DFT results

Crystal  Space group  Functional  Electrons' distance to the next band at their edge [eV]  Holes' least distance to the next band, among the states near their edge [eV]  Hole mass in the lightest direction [mₑ]  Hole mass in the heaviest direction [mₑ]  Distance from the holes' edge to the other spin's [eV]  Holes' distance to the next band at their edge [eV]
Ga3AlO6  R-3  r2SCAN+rVV10  2.85  0.09  3.44  6.22  0.00  0.21
HgBe<sub>2</sub>Se<sub>3</sub>  Fdd2, no. 43  r2SCAN+rVV10  0.51  0.00  0.33  4.59  0.00  0.05
cubic barium thorate  -  r²SCAN  0.00  0.00  0.73  0.73  0.00  0.00
Li<sub>3</sub>Ni<sub>4</sub>SbO<sub>8</sub>  C2/m, no. 12  r2SCAN+rVV10  1.03  0.00  1.17  4.17  0.35  0.05
Ag<sub>2</sub>InBSe<sub>4</sub>  I-4, no. 82  r²SCAN  1.67  0.80  0.70  1.46  0.00  0.96
BiScS<sub>3</sub>  Pnma, no. 62  r2SCAN+rVV10  0.48  0.00  0.93  2.16  0.00  0.19
palladium selenite (PdSeO<sub>3</sub>)  P2<sub>1</sub>/m, no. 11  r²SCAN  0.04  0.68  1.17  7.45  0.00  0.91
potassium lanthanum tungstate (KLaW<sub>2</sub>O<sub>8</sub>)  C2/m, no. 12  r2SCAN+rVV10  0.18  0.05  2.73  31.81  0.00  0.21
NdCuS<sub>2</sub>  P2<sub>1</sub>/c, no. 14  r²SCAN  1.36  0.00  0.36  1.64  0.00  0.07
TbIBr2  C2/m  r²SCAN  0.61  0.07  0.76  3.96  0.00  0.14
Ca<sub>2</sub>GdRuO<sub>6</sub>  C2/m, no. 12  r2SCAN+rVV10  0.41  0.04  2.75  5.25  0.00  0.18
CuMgInTe<sub>3</sub>  C222<sub>1</sub>, no. 20  r2SCAN+rVV10  0.48  0.01  0.66  0.87  0.00  0.01